PBEsol+D3(BJ) predicts that 1T-tin diselenide (under biaxial strain of +3% in the (0001) plane, other dimensions fixed) has a calculated smallest direct gap of 0.485 eV. Experiment gives unstrained SnSe2 (CdI2 type (C6), P-3m1) a smallest direct gap of 1.62 eV (direct transition, optical absorption).
MACE-MPA-0 (machine-learned potential) gives intermetallic TiRhCuSn (space group F-43m) a volume of 15.8 Å³ per atom.
PET-OMAD-S (machine-learned potential) gives In2Ga5As7 (space group R3m) a lowest optical phonon at the zone centre (negative if imaginary) of 27.59 cm⁻¹, a mean lattice thermal conductivity at 300 K of 13.07 W/(m K), a lattice thermal conductivity across the c axis at 300 K of 14.63 W/(m K), a lattice thermal conductivity along the c axis at 300 K of 9.946 W/(m K) and a mean lattice thermal conductivity at 300 K with a single isotope of each element of 13.17 W/(m K).
MGGAC gives Cd4CsP2As (space group P4/mmm) a calculated smallest direct gap of 1.312 eV.